First-principles data

[r²SCAN+rVV10 shifted to the HSE06 gap] Tl3YPu2Te6 [C2/m]: theoretical onset–gap separation (E_onset − E_gap) = 0.31 eV, optical absorption edge at 10 μm⁻¹ (direct transitions only) = 2.66 eV, direct-transition absorption coefficient α(589 nm) = 5.3 per μm, η_max of an ideal 0.5 μm thick solar cell (direct transitions only) = 24.0 %
[r²SCAN shifted to the HSE06 gap] Li2Ba2UN4 [C2/m]: theoretical onset–gap separation (E_onset − E_gap) = 0.03 eV, optical absorption edge at 10 μm⁻¹ (direct transitions only) = 2.60 eV, direct-transition absorption coefficient α(589 nm) = 2.3 per μm, η_max of an ideal 0.5 μm thick solar cell (direct transitions only) = 22.2 %
[r²SCAN+rVV10 shifted to the HSE06 gap] tetragonal K2Mg2PSb [P4mm]: theoretical onset–gap separation (E_onset − E_gap) = 0.14 eV, optical absorption edge at 10 μm⁻¹ (direct transitions only) = 3.06 eV, direct-transition absorption coefficient α(589 nm) = 1.2 per μm, η_max of an ideal 0.5 μm thick solar cell (direct transitions only) = 19.8 %
[r²SCAN+rVV10 shifted to the HSE06 gap] tetragonal Br5Cs2IRe [I4mm]: theoretical onset–gap separation (E_onset − E_gap) = 0.18 eV, optical absorption edge at 10 μm⁻¹ (direct transitions only) = 2.96 eV, direct-transition absorption coefficient α(589 nm) = 0.00 per μm, η_max of an ideal 0.5 μm thick solar cell (direct transitions only) = 5.3 %
[r²SCAN+U shifted to the HSE06 gap] NaTl2TiF6 [I4/mmm]: theoretical onset–gap separation (E_onset − E_gap) = 3.05 eV, optical absorption edge at 10 μm⁻¹ (direct transitions only) = 5.96 eV, direct-transition absorption coefficient α(589 nm) = 0.00 per μm, η_max of an ideal 0.5 μm thick solar cell (direct transitions only) = 0.7 %
[r²SCAN shifted to the HSE06 gap] monoclinic NbNpO4 [C2/c]: theoretical onset–gap separation (E_onset − E_gap) = 0.02 eV, optical absorption edge at 10 μm⁻¹ (direct transitions only) = 1.84 eV, direct-transition absorption coefficient α(589 nm) = 23 per μm, η_max of an ideal 0.5 μm thick solar cell (direct transitions only) = 27.4 %
[r²SCAN+U shifted to the HSE06 gap] orthorhombic Fe2Li2Mo3O12 [Pbcn]: theoretical onset–gap separation (E_onset − E_gap) = 0.04 eV, optical absorption edge at 10 μm⁻¹ (direct transitions only) = 4.33 eV, direct-transition absorption coefficient α(589 nm) = 0.00 per μm, η_max of an ideal 0.5 μm thick solar cell (direct transitions only) = 7.2 %
[r²SCAN+rVV10 shifted to the HSE06 gap] rhombohedral Rb3SeTe3V [R3m]: theoretical onset–gap separation (E_onset − E_gap) = 0.02 eV, optical absorption edge at 10 μm⁻¹ (direct transitions only) = 1.91 eV, direct-transition absorption coefficient α(589 nm) = 18 per μm, η_max of an ideal 0.5 μm thick solar cell (direct transitions only) = 30.8 %
[r²SCAN+rVV10 shifted to the HSE06 gap] Na2GeAs2 [Ibam]: theoretical onset–gap separation (E_onset − E_gap) = 0.68 eV, optical absorption edge at 10 μm⁻¹ (direct transitions only) = 2.04 eV, direct-transition absorption coefficient α(589 nm) = 15 per μm, η_max of an ideal 0.5 μm thick solar cell (direct transitions only) = 16.0 %
[r²SCAN shifted to the HSE06 gap] RbNd2CuS4 [Cmcm] (remark: 4f levels left out): theoretical onset–gap separation (E_onset − E_gap) = 1.19 eV, optical absorption edge at 10 μm⁻¹ (direct transitions only) = 3.42 eV, direct-transition absorption coefficient α(589 nm) = 0.70 per μm, η_max of an ideal 0.5 μm thick solar cell (direct transitions only) = 11.7 %
[r²SCAN+U shifted to the HSE06 gap] orthorhombic Ba3CoO9Ru2 [Cmcm]: theoretical onset–gap separation (E_onset − E_gap) = 0.14 eV, optical absorption edge at 10 μm⁻¹ (direct transitions only) = 2.53 eV, direct-transition absorption coefficient α(589 nm) = 0.00 per μm, η_max of an ideal 0.5 μm thick solar cell (direct transitions only) = 14.1 %
[r²SCAN shifted to the HSE06 gap] tetragonal KMgP [P4/nmm]: theoretical onset–gap separation (E_onset − E_gap) = 0.08 eV, optical absorption edge at 10 μm⁻¹ (direct transitions only) = 3.41 eV, direct-transition absorption coefficient α(589 nm) = 0.00 per μm, η_max of an ideal 0.5 μm thick solar cell (direct transitions only) = 10.2 %
[r²SCAN+rVV10 shifted to the HSE06 gap] ZrSe2S [P21/m]: theoretical onset–gap separation (E_onset − E_gap) = 0.50 eV, optical absorption edge at 10 μm⁻¹ (direct transitions only) = 2.01 eV, direct-transition absorption coefficient α(589 nm) = 10 per μm, η_max of an ideal 0.5 μm thick solar cell (direct transitions only) = 19.6 %
[r²SCAN shifted to the HSE06 gap] tetragonal H5KLi2Sr [P4/mmm]: theoretical onset–gap separation (E_onset − E_gap) = 2.15 eV, optical absorption edge at 10 μm⁻¹ (direct transitions only) = 4.54 eV, direct-transition absorption coefficient α(589 nm) = 0.00 per μm, η_max of an ideal 0.5 μm thick solar cell (direct transitions only) = 0.2 %
[r²SCAN+rVV10 shifted to the HSE06 gap] NaZrBr4 [P2/m]: theoretical onset–gap separation (E_onset − E_gap) = 0.30 eV, optical absorption edge at 10 μm⁻¹ (direct transitions only) = 2.37 eV, direct-transition absorption coefficient α(589 nm) = 1.5 per μm, η_max of an ideal 0.5 μm thick solar cell (direct transitions only) = 18.4 %
[r²SCAN+rVV10 shifted to the HSE06 gap] rhombohedral CdPb2S6U [R3]: theoretical onset–gap separation (E_onset − E_gap) = 0.12 eV, optical absorption edge at 10 μm⁻¹ (direct transitions only) = 2.25 eV, direct-transition absorption coefficient α(589 nm) = 0.82 per μm, η_max of an ideal 0.5 μm thick solar cell (direct transitions only) = 19.5 %